DFT-r2SCAN predicts that RbIrF7 (R3) has a density of 4.57 g/cm3, an E$_{compound}$ − E$_{competing}$ phases of 16 meV per atom and a cohesive energy per atom of 3.45 eV atom⁻¹. DFT-r2SCAN gives CeCoSiH (P4/nmm, #129) a density of 6.53 g/cm3, an E$_{compound}$ − E$_{competing}$ phases of 4 meV per atom, a cohesive energy per atom of 4.61 eV atom⁻¹ and a density of states at the Fermi level of 0.68 per eV per atom.